Calculated properties

| Compound | System | Theory | Remark | Result |
|---|---|---|---|---|
| one Br atom on free-standing monolayer h-BN with a four-atom hole (one N and its three neighbours) whose 6 rim atoms are replaced by O | - | rev-vdW-DF2 on r2SCAN+rVV10 geometries | r2SCAN+rVV10 missed the one such barrier measured; partly strain, at r2SCAN+rVV10's lattice constant | transition-state energy for permeation relative to the free atom 1.33 eV; energy relative to ½ Br2 (at the transition state for passing through) 2.57 eV; energy relative to an adatom on the pristine sheet (at the transition state for passing through) 1.92 eV |
| Hf<sub>0.5</sub>Zr<sub>0.5</sub>O<sub>2</sub>:Ce (Pca2₁, Ce on 6.25% of cation sites) | polar-phase (001) in-plane lattice, ε<sub>∥</sub> = -1%, this phase in its lowest-energy epitaxial orientation, single quasirandom Hf<sub>15</sub>Zr<sub>15</sub>Ce<sub>2</sub>O<sub>64</sub> supercell | r2SCAN+rVV10 | - | average effective coordination number of O 3.4; average bond distance of O to its bonded neighbors 2.137 angstrom |
| gaseous CoH2Cl | name: chlorodihydridocobalt | ωB97M-V//ωB97X-D3(BJ) | not checked against measurements; the double hybrid and the other functionals disagree; a ground state's spin is unsure; a species has a lower, rearranged form; spin-contaminated | vertical IE 9.60 eV |
| H out-diffusion at the Si-terminated tetragonal WSi<sub>2</sub>(112) surface | weakest-bound of 8 H adatoms per supercell (9.7 atoms/nm²), from its preferred site 2.15 to 4.3 Å below the surface to its preferred subsurface site in the top 2.15 Å, others still adsorbed | RPBE on rescaled rev-vdW-DF2 geometries | not checked against measurements | E<sub>a</sub> (overall, without ZPE) 0.03 eV |